YAlSi2(10-11) [P-3m1], 16.9 Å film
functional: r2SCAN meta-GGA
mean distance to the nearest neighbour: 2.560 Å
distance between the film's outermost nuclei: 16.26 Å
shortest distance between two atoms: 2.357 Å

Nb5Ir7 [Pmm2]
functional: GAM
density of states within about 0.4 eV of the Fermi level: 0.846 states/eV per atom

AcCN2F [P2_1/m]
functional: HISS
calculated band gap: 5.23 eV

RbBS3(001) [P2_1/c], 5.6 Å film
functional: HISS
ionization energy: 5.73 eV

double perovskite Sr2AlTaO6 [Fm-3m]
functional: GW (G0W0@PBE)
calculated widest gap near the Fermi level: 5.442 eV
calculated gap between filled and empty levels: 5.442 eV

AgHg2GaSeS3 [Cm]
functional: GGA-PBEsol
bulk modulus: 62 GPa

CsICl6 [R-3m], (11-20) surface, 20.0 Å film
functional: r2SCAN meta-GGA
ionization energy: 7.47 eV

Ba2AuGa3Ge4 [P-4m2]
functional: r2SCAN meta-GGA
lattice constant a: 4.724 Å
lattice constant c: 10.24 Å